DFT results

Pt3Ag2 [C2/m], (001) surface, 4.5 Å film
functional: GGA-PBEsol
electron work function: 4.5 eV

Zn2CdMgO4(010) slab [Amm2], 12.0 Å film
functional: PBE+D4
electron work function: 5.4 eV

Ni5Pd, (100) thin film, about 8 Å thick ({110} on the underlying cubic axes), with Mn for the outermost Ni
functional: r2SCAN meta-GGA
electron work function: 3.6 eV

ZrNiP2(100) slab [P4/nmm], 5.4 Å film
functional: AM05
electron work function: 4.1 eV

gamma-MoC(11-20) slab, 4.4 Å film
functional: GGA-PBEsol
electron work function: 4.1 eV
measured: MoC (phase not stated): work function = 3.8 eV

PtNiAl3 [P3m1], (11-20) surface, 6.2 Å film
functional: GGA-PBE
electron work function: 4.6 eV

NiLiO2(001) slab [I41/amd], 4.2 Å film
functional: r2SCAN meta-GGA
electron work function: 5.5 eV

Al4Cu5Ir(010) slab [C2/m], 6.0 Å film
functional: GGA-PBEsol
electron work function: 4.7 eV